CrPd4 [I4/m] | MVS (remark: not the ground state) | net magnetic moment 0.7 μB per atom
HfCrSi [Pnma, No. 62], (100) surface, 13.3 Å thick | SevenNet-l3i5 (machine-learned potential) | surface energy 2.6 J/m²